We ran LC-ωPBE on an As–As bonded As dangling bond with two further Ga back-bonds, close to the Al2O3-on-As-terminated GaAs(001) interface (1.2 Å into the GaAs from interface 1, the upper As-terminated (001) face of GaAs against Al2O3, total charge 0, reaction: among the atoms of As• + HCl, a step that breaks Cl-H and forms As-H) (remark: one path at one site in one model; not checked against measurements) and found that its energy of the initial state relative to the neutral passivated site alone and a free H atom is -1.06 eV and its energy of the final state relative to the neutral passivated site alone and a free H atom is -3.23 eV.